Computed values

Formula	Theory	Remark	Minimum adatom–Cu distance in the ground-state adsorption geometry [Å]	Adatom z coordinate at its ground-state site, with the clean surface's topmost atom at z = 0 [Å]	Bader charge q in the most favorable site [e]	Adatom local spin magnetic moment, magnitude, by Hirshfeld analysis at the energetically most favourable site [Bohr magnetons]
single Re atom adsorbed on Cu(110)	r2SCAN+rVV10	the adatom is metastable, as it's lower once it enters or rearranges the surface; functionals disagree on its spin	2.45	1.17	0.02	2.94